Relaxed structures from a DFT study of these cases:
- N on C's site with added H near the interface of nitrided SiO2 on the polar faces of 4H-SiC
- N on C's site near the interface of nitrided SiO2 on the polar faces of 4H-SiC

They can include metastable forms and reference structures, such as a clean host or a free molecule. Learned potentials proposed many of the starting structures, and made any amorphous part.

A periodic cell (C82H4N14O62Si122, charge +2), relaxed in HSE06:
284
Lattice="11.0972 0 0 -0.4268 11.089 0 -0.4669 -0.38 26.8402" pbc="T T T"
C 7.991 0.702 0.555
C 2.032 2.061 0.726
C 3.287 7.292 0.697
C 0.205 7.945 0.686
C 10.132 2.94 0.813
C 6.34 6.517 0.756
N 5.008 1.377 0.948
C 1.216 5.059 0.883
N 8.376 8.789 0.91
N 5.406 9.569 0.891
N 10.546 10.971 0.92
N 7.097 3.608 0.993
N 4.195 4.284 0.998
N 9.249 5.824 1.031
N 2.452 10.25 0.965
Si 9.731 1.136 1.311
Si 5.028 7.854 1.284
Si 1.991 8.55 1.335
Si 10.048 9.288 1.299
Si 7.105 10.011 1.259
Si 1.579 0.326 1.36
Si 6.685 1.902 1.354
Si 3.76 2.589 1.369
Si 0.767 3.331 1.43
Si 8.777 4.136 1.437
Si 5.844 4.779 1.442
Si 2.948 5.518 1.431
Si 8.047 7.077 1.408
Si 4.141 10.76 1.371
Si -0.16 6.249 1.471
C 9.686 1.134 3.227
C 4.993 7.774 3.207
C 1.991 8.499 3.243
C 10.128 9.239 3.224
C 7.129 10.03 3.195
C 1.58 0.38 3.263
C 6.712 1.857 3.252
C 3.714 2.592 3.275
C 0.748 3.334 3.306
C 8.833 4.089 3.31
C 5.857 4.83 3.314
C 2.883 5.567 3.305
C -0.119 6.288 3.33
C 7.979 7.058 3.289
C 4.142 10.735 3.266
Si 8.836 10.486 3.838
Si 6.278 0.142 3.875
Si 3.288 0.871 3.887
Si 0.302 1.605 3.877
Si 8.407 2.355 3.883
Si 5.43 3.091 3.895
Si 2.456 3.833 3.909
Si 10.547 4.562 3.918
Si 7.558 5.33 3.919
Si 4.585 6.065 3.903
Si 1.591 6.788 3.906
Si 9.689 7.537 3.901
Si 6.698 8.299 3.856
Si 3.711 9.004 3.86
Si 0.723 9.741 3.868
C 6.274 0.139 5.785
C 3.288 0.875 5.805
C 0.305 1.606 5.793
C 8.412 2.354 5.782
C 5.436 3.093 5.791
C 2.45 3.838 5.8
C 10.55 4.568 5.806
C 7.559 5.325 5.806
C 4.582 6.064 5.796
C 1.587 6.795 5.804
C 9.689 7.538 5.796
C 6.694 8.283 5.772
C 3.71 9.004 5.777
C 0.728 9.745 5.793
C 8.833 10.48 5.754
Si 1.586 0.376 6.345
Si 9.68 1.112 6.361
Si 6.708 1.86 6.405
Si 3.733 2.61 6.394
Si 0.74 3.343 6.391
Si 8.833 4.086 6.396
Si 5.854 4.825 6.411
Si 2.879 5.568 6.404
Si -0.127 6.304 6.398
Si 7.977 7.05 6.407
Si 4.996 7.783 6.408
Si 2.012 8.512 6.409
Si 10.11 9.257 6.388
Si 7.124 9.997 6.392
Si 4.145 10.725 6.396
C 9.699 1.114 8.249
N 1.585 0.377 8.264
C 6.714 1.861 8.302
C 3.731 2.593 8.28
C 0.741 3.318 8.283
C 8.83 4.088 8.276
C 5.848 4.818 8.305
C 2.876 5.569 8.29
C -0.133 6.304 8.283
C 7.985 7.047 8.308
C 4.989 7.78 8.306
C 1.992 8.534 8.321
C 10.131 9.278 8.299
C 7.12 9.997 8.296
C 4.121 10.738 8.303
Si -0.136 -0.082 8.849
Si 7.986 0.623 8.922
Si 5.008 1.37 8.933
Si 2.048 2.106 8.875
Si 10.092 2.844 8.854
Si 7.133 3.593 8.93
Si 4.145 4.335 8.943
Si 1.169 5.097 8.883
Si 9.267 5.801 8.926
Si 6.27 6.546 8.937
Si 0.285 8.011 8.94
Si 8.402 8.773 8.924
Si 5.413 9.491 8.94
Si 3.29 7.284 8.952
Si 2.447 10.229 8.951
C 2.063 2.079 10.721
C 10.098 2.8 10.704
C 1.166 5.106 10.742
H 0.178 10.086 10.684
C -0.036 -0.097 10.769
C 8.006 0.615 10.821
C 5.003 1.364 10.824
C 7.144 3.59 10.823
C 4.151 4.333 10.848
C 9.274 5.785 10.828
C 6.266 6.538 10.832
C 8.383 8.763 10.82
C 5.404 9.481 10.838
C 3.271 7.273 10.856
C 0.262 8.014 10.86
C 2.407 10.249 10.852
Si 0.735 3.339 11.139
Si 6.709 1.871 11.44
Si 8.867 4.047 11.438
Si 7.974 7.015 11.437
Si 9.689 1.14 11.455
Si 3.732 2.612 11.46
Si 5.869 4.816 11.48
Si 2.846 5.539 11.493
Si -0.123 6.253 11.496
Si 4.981 7.745 11.496
Si 1.985 8.486 11.495
Si 10.024 9.149 11.542
Si 7.099 9.992 11.459
Si 4.15 10.729 11.461
Si 1.667 0.47 11.552
C 0.741 3.317 12.859
C 9.742 1.148 13.323
C 6.69 1.877 13.301
C 8.911 4.036 13.348
C 7.999 7.049 13.293
C 7.104 10 13.334
C 4.136 10.709 13.342
C 3.693 2.61 13.359
C 5.911 4.826 13.387
C 2.825 5.498 13.421
C -0.125 6.243 13.438
C 4.966 7.715 13.409
C 1.966 8.482 13.361
C 10.105 9.308 13.388
C 1.599 0.42 13.488
Si 6.255 0.159 13.95
Si 0.365 1.842 13.898
Si 8.408 2.348 13.921
Si 2.217 3.733 13.88
Si -0.368 4.373 13.897
Si 7.67 5.32 13.926
Si 3.684 8.977 13.928
Si 3.351 0.891 14.012
Si 5.43 3.126 13.996
Si 9.674 7.558 13.973
Si 6.696 8.252 13.971
Si 8.787 10.544 13.955
Si 4.554 5.952 14.059
Si 1.57 6.726 14.092
Si 0.727 9.733 14.07
C 0.74 3.293 15.176
H 6.713 8.251 15.448
O 8.408 2.172 15.549
O 7.978 5.447 15.526
O 3.476 8.946 15.541
O 3.647 0.973 15.623
O 8.544 10.731 15.574
N 6.301 0.415 15.68
N 5.381 3.104 15.746
O 4.548 5.663 15.687
N 9.502 7.779 15.666
N 0.732 9.424 15.796
N 1.638 6.798 15.855
Si 7.92 0.751 16.201
Si 5.061 1.471 16.301
H 0.724 3.265 16.263
Si 2.13 8.439 16.296
Si 8.999 6.315 16.439
Si 5.02 4.496 16.744
O 10.377 5.446 16.673
Si -0.621 8.781 16.7
Si 0.62 6.256 17.184
O 6.137 5.185 17.695
O 8.231 6.768 17.746
O 0.035 7.685 17.704
O 7.906 0.873 17.769
O 3.932 3.926 17.834
O 2.583 8.44 17.813
O 9.787 9.707 17.818
O 4.908 1.521 17.906
Si 6.885 6.35 18.532
O 1.161 5.659 18.603
O 5.973 7.674 18.693
O 0.286 0.661 18.824
Si 3.999 2.587 18.765
O 2.518 1.985 18.951
Si 10.022 10.481 19.221
Si 7.62 0.377 19.279
O 6.028 10.336 19.306
Si 2.468 8.859 19.36
O 2.073 10.424 19.372
Si 1.725 0.744 19.571
Si 5.539 8.837 19.739
O 9.001 -0.261 19.765
O 7.454 5.801 19.927
Si 0.688 6.372 20.033
O 3.949 8.769 19.973
O 7.418 1.722 20.137
O 10.151 6.2 20.115
O 1.427 7.836 20.073
O 4.622 2.791 20.225
O -0.37 9.828 20.561
Si 8.816 5.503 20.753
O 8.932 3.878 20.853
O 6.22 8.463 21.143
O 1.424 0.875 21.166
Si 7.921 2.702 21.338
O 1.202 5.665 21.397
Si 5.132 2.613 21.747
Si 0.215 10.691 21.831
O 6.551 3.382 21.889
O 5.442 1.076 22.172
O 8.577 6.112 22.219
O 7.618 10.418 22.157
O 8.644 1.835 22.501
Si 6.62 9.207 22.502
O 10.533 0.064 22.773
O 3.997 3.124 22.759
O 1.265 9.927 22.8
Si 8.977 0.33 22.999
Si 1.304 5.777 23.001
O 5.338 9.815 23.265
O 7.353 8.153 23.434
Si 5.29 0.236 23.544
O 1.843 4.367 23.538
Si 7.737 6.602 23.486
O 2.353 6.913 23.459
O 6.402 5.709 23.681
O -0.082 6.116 23.75
O 3.733 0.212 23.889
Si 3.195 3.666 24.036
Si 2.039 10.36 24.161
O 8.627 0.018 24.568
O 4.588 7.32 24.718
O 6.143 0.867 24.794
O 4.2 4.687 24.787
Si 5.297 5.866 24.834
O 8.645 6.533 24.805
Si 2.991 7.526 24.797
O 2.554 9.054 24.937
O 1.519 0.139 25.138
O 2.655 2.546 25.079
Si 10.13 6.051 25.097
O -0.044 2.17 25.229
O 8.278 2.367 25.369
Si 7.608 0.867 25.506
O 9.985 4.476 25.494
Si 1.435 1.661 25.678
Si 9.74 2.915 25.828
O 2.531 6.718 26.142
O -0.297 7.138 26.142
O 6.117 5.863 26.224
H 0.786 4.684 26.633

A periodic cell (C82H4N14O62Si122, charge +1, net moment 1 μB), relaxed in HSE06:
284
Lattice="11.0972 0 0 -0.4268 11.089 0 -0.4669 -0.38 26.8402" pbc="T T T"
C 7.991 0.7 0.56
C 2.032 2.06 0.731
C 3.287 7.291 0.703
C 0.203 7.943 0.692
C 10.131 2.938 0.819
C 6.338 6.515 0.761
C 1.215 5.057 0.885
N 8.375 8.787 0.914
N 5.405 9.567 0.894
N 10.546 10.969 0.923
N 5.008 1.376 0.951
N 7.096 3.606 0.996
N 4.195 4.282 1
N 9.247 5.821 1.032
N 2.451 10.248 0.967
Si 9.731 1.134 1.321
Si 5.027 7.853 1.295
Si 1.99 8.549 1.344
Si 10.047 9.286 1.31
Si 7.104 10.008 1.269
Si 1.579 0.324 1.37
Si 6.684 1.901 1.365
Si 3.761 2.587 1.379
Si 0.766 3.329 1.439
Si 8.776 4.134 1.447
Si 2.947 5.516 1.438
Si 8.046 7.075 1.416
Si 4.14 10.758 1.379
Si 5.843 4.777 1.451
Si -0.161 6.247 1.478
C 9.685 1.133 3.23
C 4.993 7.772 3.211
C 1.99 8.497 3.246
C 10.127 9.238 3.228
C 7.128 10.029 3.2
C 1.579 0.379 3.267
C 6.712 1.855 3.259
C 3.714 2.589 3.279
C 0.747 3.331 3.31
C 8.831 4.086 3.316
C 5.856 4.828 3.318
C 2.883 5.564 3.308
C -0.12 6.286 3.331
C 7.977 7.056 3.292
C 4.141 10.733 3.269
Si 6.276 0.14 3.887
Si 3.286 0.869 3.898
Si 0.3 1.603 3.889
Si 8.408 2.351 3.898
Si 5.429 3.089 3.905
Si 2.455 3.83 3.918
Si 10.547 4.56 3.928
Si 7.557 5.328 3.929
Si 4.584 6.063 3.912
Si 1.589 6.784 3.912
Si 9.688 7.535 3.909
Si 6.698 8.297 3.866
Si 3.711 9.004 3.868
Si 0.722 9.74 3.879
Si 8.835 10.486 3.85
C 6.272 0.137 5.791
C 3.285 0.873 5.808
C 0.303 1.604 5.797
C 8.414 2.348 5.793
C 5.434 3.091 5.796
C 2.449 3.835 5.804
C 10.549 4.567 5.809
C 7.558 5.323 5.811
C 4.581 6.063 5.8
C 1.586 6.79 5.802
C 9.688 7.534 5.796
C 6.695 8.282 5.776
C 3.712 9.003 5.776
C 0.728 9.744 5.797
C 8.832 10.479 5.757
Si 1.582 0.378 6.366
Si 9.686 1.104 6.392
Si 6.708 1.858 6.417
Si 3.731 2.607 6.406
Si 0.738 3.341 6.402
Si 8.832 4.083 6.407
Si 5.853 4.824 6.421
Si 2.878 5.565 6.413
Si -0.128 6.302 6.409
Si 7.978 7.049 6.417
Si 4.996 7.782 6.417
Si 2.014 8.507 6.409
Si 10.107 9.255 6.398
Si 7.124 9.997 6.405
Si 4.141 10.723 6.41
N 1.59 0.394 8.252
C 9.716 1.095 8.274
C 6.712 1.859 8.307
C 3.728 2.592 8.286
C 0.739 3.319 8.286
C 8.828 4.086 8.279
C 5.846 4.818 8.31
C 2.876 5.564 8.293
C -0.133 6.303 8.286
C 7.983 7.045 8.311
C 4.992 7.779 8.31
C 2.008 8.512 8.3
C 10.114 9.262 8.286
C 7.117 9.998 8.301
C 4.11 10.733 8.311
Si 7.992 0.625 8.935
Si 5.002 1.365 8.94
Si 2.041 2.099 8.883
Si 10.09 2.837 8.865
Si 7.132 3.592 8.936
Si 4.143 4.33 8.95
Si 1.166 5.096 8.889
Si 9.268 5.803 8.932
Si 6.272 6.546 8.945
Si 0.291 8.021 8.946
Si 8.401 8.774 8.938
Si 5.41 9.495 8.948
Si -0.541 10.961 8.94
Si 3.294 7.278 8.956
Si 2.415 10.217 8.962
H 0.746 9.81 9.771
C 2.041 2.052 10.727
C 10.082 2.838 10.709
C 1.165 5.105 10.746
C -0.102 -0.088 10.841
C 7.989 0.634 10.828
C 4.995 1.368 10.829
C 7.138 3.599 10.826
C 9.271 5.802 10.831
C 6.273 6.545 10.836
C 8.412 8.781 10.828
C 5.411 9.485 10.844
C 4.144 4.327 10.853
C 3.279 7.27 10.859
C 0.277 8.014 10.861
C 2.421 10.239 10.87
Si 0.727 3.335 11.138
Si 9.698 1.157 11.44
Si 6.702 1.878 11.44
Si 8.862 4.067 11.438
Si 7.988 7.047 11.435
Si 1.59 0.405 11.536
Si 3.708 2.6 11.459
Si 5.865 4.823 11.48
Si 2.843 5.539 11.492
Si -0.124 6.267 11.493
Si 4.986 7.75 11.496
Si 1.986 8.483 11.497
Si 10.109 9.274 11.486
Si 7.118 10.001 11.455
Si 4.154 10.733 11.466
C 0.738 3.323 12.859
C 9.728 1.171 13.33
C 6.683 1.886 13.304
C 8.904 4.05 13.35
C 7.999 7.061 13.294
C 7.107 10.011 13.335
C 4.135 10.713 13.348
C 3.686 2.611 13.361
C 5.906 4.832 13.388
C 2.823 5.501 13.423
C -0.128 6.25 13.438
C 4.967 7.721 13.411
C 1.967 8.484 13.369
C 10.11 9.316 13.383
C 1.591 0.419 13.495
Si 6.256 0.165 13.946
Si 0.357 1.843 13.894
Si 8.404 2.36 13.923
Si 2.211 3.736 13.879
Si -0.372 4.381 13.891
Si 7.666 5.333 13.921
Si 3.683 8.981 13.929
Si 8.798 10.556 13.945
Si 3.338 0.892 14.007
Si 5.422 3.13 13.99
Si 9.676 7.582 13.957
Si 6.699 8.264 13.967
Si 4.552 5.96 14.056
Si 1.566 6.73 14.087
Si 0.717 9.74 14.071
C 0.734 3.3 15.174
H 6.712 8.261 15.446
O 7.966 5.458 15.527
O 3.481 8.943 15.546
O 3.642 0.975 15.623
O 8.391 2.191 15.557
O 8.546 10.744 15.573
N 6.299 0.419 15.682
N 5.372 3.108 15.745
O 4.547 5.672 15.689
N 9.505 7.782 15.664
N 0.736 9.427 15.807
N 1.633 6.797 15.858
Si 7.92 0.759 16.192
Si 5.057 1.473 16.292
H 0.717 3.274 16.261
Si 2.129 8.439 16.29
Si 8.995 6.324 16.429
Si 5.015 4.499 16.736
O 10.367 5.449 16.683
Si -0.619 8.78 16.696
Si 0.613 6.26 17.179
O 6.13 5.183 17.699
O 8.228 6.772 17.745
O 0.031 7.686 17.712
O 7.909 0.873 17.766
O 3.929 3.932 17.837
O 2.582 8.436 17.813
O 9.785 9.704 17.821
O 4.905 1.523 17.902
Si 6.883 6.35 18.524
O 1.156 5.66 18.604
O 5.969 7.674 18.695
O 0.281 0.663 18.828
Si 3.997 2.587 18.757
O 2.516 1.987 18.952
Si 10.018 10.48 19.218
Si 7.62 0.378 19.269
O 6.027 10.337 19.307
Si 2.465 8.859 19.354
O 2.069 10.424 19.374
Si 1.722 0.745 19.568
Si 5.535 8.839 19.736
O 8.999 -0.259 19.769
O 7.449 5.804 19.925
Si 0.683 6.377 20.027
O 3.946 8.773 19.975
O 7.415 1.72 20.136
O 10.146 6.204 20.12
O 1.427 7.838 20.078
O 4.617 2.787 20.224
O -0.375 9.83 20.563
Si 8.81 5.505 20.749
O 8.926 3.878 20.85
O 6.215 8.465 21.143
O 1.423 0.877 21.166
Si 7.916 2.701 21.334
O 1.195 5.669 21.396
Si 5.128 2.61 21.744
Si 0.212 10.695 21.829
O 6.546 3.381 21.886
O 5.441 1.075 22.174
O 8.57 6.106 22.219
O 7.62 10.415 22.161
O 8.638 1.835 22.5
Si 6.618 9.206 22.502
O 10.531 0.07 22.774
O 3.995 3.121 22.759
O 1.262 9.931 22.801
Si 8.974 0.332 23.001
Si 1.298 5.778 22.999
O 5.339 9.816 23.268
O 7.349 8.149 23.432
Si 5.291 0.237 23.548
O 1.841 4.366 23.532
Si 7.734 6.598 23.488
O 2.345 6.914 23.461
O 6.399 5.705 23.685
O -0.087 6.112 23.753
O 3.733 0.212 23.889
Si 3.19 3.664 24.035
Si 2.037 10.362 24.162
O 8.624 0.019 24.57
O 4.583 7.319 24.707
O 6.144 0.867 24.796
O 4.196 4.686 24.784
Si 5.293 5.866 24.837
O 8.643 6.531 24.804
Si 2.988 7.525 24.799
O 2.552 9.054 24.933
O 1.518 0.141 25.138
O 2.65 2.547 25.077
Si 10.127 6.049 25.103
O -0.046 2.17 25.234
O 8.278 2.366 25.372
Si 7.607 0.866 25.516
O 9.982 4.474 25.495
Si 1.433 1.66 25.686
Si 9.739 2.914 25.838
O 2.534 6.719 26.144
O -0.3 7.139 26.143
O 6.109 5.867 26.226
H 0.786 4.68 26.636

A periodic cell (C82H4N14O62Si122, charge +1, net moment 1 μB), relaxed in HSE06:
284
Lattice="11.0972 0 0 -0.4268 11.089 0 -0.4669 -0.38 26.8402" pbc="T T T"
C 7.976 0.71 0.552
C 2.019 2.071 0.727
C 3.277 7.302 0.706
C 0.193 7.957 0.691
C 10.117 2.95 0.809
C 6.327 6.526 0.763
N 4.993 1.385 0.949
C 1.205 5.074 0.876
N 8.364 8.799 0.914
N 5.393 9.578 0.896
N 10.533 10.981 0.919
N 7.082 3.617 0.991
N 4.182 4.292 1.001
N 9.237 5.835 1.029
N 2.438 10.26 0.97
Si 9.713 1.146 1.31
Si 5.016 7.864 1.298
Si 1.98 8.561 1.346
Si 10.036 9.299 1.307
Si 7.092 10.02 1.268
Si 1.565 0.336 1.369
Si 6.67 1.91 1.359
Si 3.747 2.596 1.377
Si 0.754 3.347 1.424
Si 8.764 4.146 1.439
Si 5.831 4.787 1.45
Si 2.935 5.528 1.438
Si 8.036 7.087 1.417
Si 4.127 10.768 1.382
Si -0.172 6.262 1.475
C 9.661 1.146 3.212
C 4.983 7.782 3.215
C 1.98 8.51 3.25
C 10.117 9.252 3.227
C 7.117 10.04 3.2
C 1.561 0.395 3.268
C 6.694 1.865 3.253
C 3.699 2.598 3.279
C 0.732 3.355 3.291
C 8.817 4.1 3.308
C 5.844 4.837 3.317
C 2.871 5.575 3.308
C -0.131 6.303 3.329
C 7.968 7.068 3.293
C 4.128 10.742 3.274
Si 8.826 10.499 3.845
Si 6.265 0.15 3.888
Si 3.273 0.877 3.901
Si 0.269 1.633 3.857
Si 8.388 2.367 3.888
Si 5.414 3.098 3.903
Si 2.44 3.84 3.913
Si 10.531 4.579 3.919
Si 7.545 5.34 3.927
Si 4.573 6.071 3.913
Si 1.58 6.797 3.916
Si 9.678 7.551 3.91
Si 6.689 8.308 3.868
Si 3.701 9.012 3.875
Si 0.712 9.752 3.881
C 0.25 1.653 5.741
C 6.263 0.142 5.792
C 3.262 0.874 5.822
C 8.385 2.367 5.782
C 5.416 3.097 5.794
C 2.432 3.84 5.798
C 10.529 4.594 5.8
C 7.545 5.336 5.808
C 4.572 6.066 5.801
C 1.581 6.802 5.809
C 9.682 7.553 5.799
C 6.69 8.289 5.777
C 3.708 9.004 5.786
C 0.724 9.763 5.807
C 8.828 10.493 5.755
Si 1.514 0.435 6.296
Si 9.652 1.13 6.374
Si 6.687 1.865 6.418
Si 3.715 2.609 6.404
Si 0.712 3.369 6.388
Si 8.817 4.098 6.402
Si 5.843 4.826 6.421
Si 2.871 5.566 6.413
Si -0.136 6.322 6.411
Si 7.974 7.058 6.419
Si 4.996 7.781 6.423
Si 2.015 8.517 6.431
Si 10.107 9.27 6.407
Si 7.124 10.002 6.405
Si 4.135 10.719 6.421
N 1.297 0.642 8.119
C 9.642 1.133 8.258
C 6.685 1.86 8.309
C 3.711 2.564 8.283
C 0.705 3.381 8.274
C 8.815 4.1 8.275
C 5.845 4.807 8.311
C 2.887 5.521 8.292
C -0.133 6.328 8.289
C 7.995 7.048 8.313
C 5.013 7.756 8.316
C 2.041 8.428 8.328
C 10.159 9.287 8.302
C 7.167 9.986 8.299
C 4.222 10.692 8.318
H 2.025 -0.064 8.48
Si 10.881 -0.067 8.918
Si 7.962 0.631 8.934
Si 1.993 2.175 8.865
Si 10.069 2.859 8.86
Si 7.127 3.586 8.937
Si 1.16 5.118 8.889
Si 9.273 5.808 8.934
Si 6.289 6.53 8.948
Si 8.44 8.77 8.943
Si 4.994 1.342 8.953
Si 4.147 4.299 8.951
Si 3.324 7.21 8.967
Si 0.314 8.024 8.967
Si 5.489 9.46 8.956
Si 2.755 9.923 9.139
C 2.047 2.031 10.704
C 10.09 2.828 10.704
C 1.177 5.094 10.747
C -0.081 -0.101 10.801
C 8.002 0.62 10.828
C 5.003 1.338 10.841
C 7.148 3.582 10.828
C 9.286 5.79 10.832
C 6.293 6.525 10.84
C 8.44 8.768 10.831
C 4.157 4.3 10.854
C 3.303 7.234 10.871
C 0.305 8.005 10.868
C 5.447 9.46 10.855
C 2.483 10.168 10.95
Si 0.735 3.32 11.135
Si 9.723 1.139 11.431
Si 6.714 1.86 11.446
Si 8.873 4.055 11.438
Si 8.007 7.034 11.438
Si 1.616 0.366 11.492
Si 3.716 2.573 11.456
Si 5.878 4.803 11.482
Si 2.858 5.51 11.501
Si -0.108 6.26 11.496
Si 5.009 7.727 11.506
Si 2.01 8.438 11.536
Si 10.142 9.267 11.472
Si 7.148 9.985 11.465
Si 4.195 10.701 11.513
C 0.756 3.305 12.855
C 9.747 1.154 13.321
C 6.701 1.868 13.31
C 8.92 4.034 13.348
C 8.017 7.045 13.296
C 7.132 9.995 13.345
C 3.7 2.588 13.36
C 5.921 4.814 13.39
C 2.839 5.476 13.432
C -0.111 6.232 13.442
C 4.989 7.701 13.42
C 1.987 8.448 13.399
C 10.134 9.302 13.376
C 4.17 10.69 13.382
C 1.614 0.393 13.475
Si 0.378 1.818 13.881
Si 8.425 2.343 13.92
Si 2.227 3.711 13.881
Si -0.356 4.36 13.888
Si 7.683 5.317 13.921
Si 3.706 8.957 13.95
Si 8.823 10.541 13.947
Si 6.284 0.149 13.965
Si 3.356 0.869 14.009
Si 5.437 3.111 13.991
Si 9.696 7.568 13.956
Si 6.721 8.247 13.974
Si 4.569 5.94 14.059
Si 1.581 6.702 14.104
Si 0.738 9.719 14.073
C 0.749 3.274 15.169
O 7.978 5.444 15.528
H 6.735 8.244 15.453
O 3.659 0.959 15.627
O 8.416 2.183 15.554
O 3.503 8.915 15.566
O 8.573 10.739 15.575
N 6.326 0.41 15.698
N 5.384 3.095 15.746
O 4.563 5.66 15.692
N 9.521 7.77 15.662
N 0.752 9.41 15.811
N 1.644 6.772 15.873
Si 7.948 0.754 16.198
Si 5.073 1.46 16.297
H 0.729 3.244 16.256
Si 2.142 8.416 16.298
Si 9.004 6.313 16.429
Si 5.027 4.486 16.738
O 10.373 5.435 16.691
Si -0.606 8.768 16.698
Si 0.618 6.243 17.19
O 6.138 5.171 17.704
O 8.231 6.767 17.739
O 0.037 7.672 17.718
O 7.939 0.875 17.772
O 3.934 3.922 17.832
O 2.587 8.416 17.823
O 9.796 9.692 17.822
O 4.916 1.516 17.908
Si 6.888 6.346 18.521
O 1.158 5.648 18.617
O 5.97 7.67 18.688
O 0.281 0.656 18.831
Si 4.001 2.58 18.755
O 2.521 1.976 18.949
Si 10.022 10.469 19.219
Si 7.63 0.373 19.269
O 6.033 10.336 19.295
Si 2.47 8.851 19.359
O 2.069 10.415 19.371
Si 1.725 0.736 19.567
Si 5.541 8.838 19.728
O 9.002 -0.276 19.772
O 7.451 5.809 19.926
Si 0.685 6.372 20.035
O 3.952 8.774 19.977
O 7.422 1.714 20.138
O 10.147 6.206 20.127
O 1.433 7.832 20.087
O 4.614 2.791 20.223
O -0.371 9.822 20.565
Si 8.809 5.507 20.752
O 8.925 3.88 20.852
O 6.225 8.468 21.134
O 1.427 0.87 21.166
Si 7.917 2.701 21.334
O 1.194 5.665 21.404
Si 5.124 2.615 21.743
Si 0.211 10.69 21.83
O 6.545 3.38 21.884
O 5.431 1.078 22.167
O 8.566 6.108 22.223
O 7.612 10.423 22.164
O 8.639 1.84 22.502
Si 6.613 9.21 22.496
O 10.528 0.069 22.77
O 3.994 3.13 22.76
O 1.257 9.928 22.807
Si 8.973 0.336 23.002
Si 1.294 5.783 23.006
O 5.327 9.816 23.255
O 7.341 8.155 23.43
Si 5.282 0.237 23.539
O 1.838 4.374 23.543
Si 7.729 6.604 23.488
O 2.34 6.922 23.465
O 6.394 5.71 23.688
O -0.092 6.121 23.755
O 3.726 0.216 23.887
Si 3.189 3.669 24.038
Si 2.03 10.367 24.165
O 8.624 0.024 24.571
O 4.578 7.325 24.707
O 6.138 0.867 24.785
O 4.194 4.69 24.79
Si 5.288 5.873 24.839
O 8.636 6.545 24.805
Si 2.983 7.533 24.802
O 2.548 9.062 24.941
O 1.509 0.147 25.137
O 2.647 2.549 25.076
Si 10.12 6.06 25.103
O -0.054 2.18 25.228
O 8.267 2.372 25.363
Si 7.599 0.871 25.509
O 9.969 4.484 25.49
Si 1.424 1.668 25.683
Si 9.728 2.923 25.829
O 2.529 6.727 26.147
O -0.307 7.151 26.143
O 6.103 5.879 26.229
H 0.781 4.708 26.627
